First-principles data

Crystal	Space group	System	Functional	Calculated minimum direct band gap [eV]	measured
ordered Ge0.25Si0.75	R3m, rhombohedral	-1.2% biaxial strain in the (0001) plane	PBE0	2.683	-
CdSe2Sn	R3m, rhombohedral	on the lattice of PbCdSe2	DFT-LDA	1.197	-
PbSi2N4	Pm	-	PBE0@PBE	2.628	-
θ-Al2O3	C2/m	-0.8% uniaxial strain along [010]	BLYP+D3(BJ)	5.451	unstrained Al2O3 (α (sapphire), R-3c): band gap 8.8 eV
InAlN2	R3m	-	PBE0@PBE	2.369	Al0.5In0.5N (alloy, wurtzite, P63mc): optical gap 2.56 eV (film, sputtered on sapphire, degenerate n-type 10^20-10^21 cm-3, Burstein-Moss shifted)
ordered Ge0.75Si0.25	R3m, rhombohedral	+2.4% shear strain between [0001] and [11-20]	B3LYP	1.342	-
InGa3Al2N6	Cm	+1.5% biaxial strain in the (001) plane	DFT-LDA	1.969	-
gamma-F2Sn	P4_12_12, tetragonal	-	WC	3.698	-